DFT results

[r2SCAN+rVV10] a 6-atom Co cluster on hydroxylated monoclinic HfO2(-111), with 2.3 terminal OH and 2.3 bridging OH per nm², lowest flat-lying form: shortest Co-Co bond length in the cluster = 2.28 Å, shortest adsorbate–O(surface) distance = 2.00 Å, net Bader charge of the cluster = 0.62 e, net Hirshfeld spin moment of the cluster = 12.2 μ_B, cluster/support interaction energy with the isolated cluster kept at its adsorbed geometry (positive for attraction) = 6.02 eV
[r2SCAN+rVV10] 5-atom Co cluster on β-Si3N4(10-10) with 4.5 NH2 and 4.5 NH per nm², lowest-energy flat-lying configuration (remark: may include a change of the surface itself; the flat form isn't level): shortest Co-Co bond length in the cluster = 2.20 Å, shortest adsorbate–N(surface) distance = 2.06 Å, net Bader charge of the cluster = 0.03 e, net Hirshfeld spin moment of the cluster = 9.2 μ_B, cluster/support interaction energy with the isolated cluster kept at its adsorbed geometry (positive for attraction) = 3.12 eV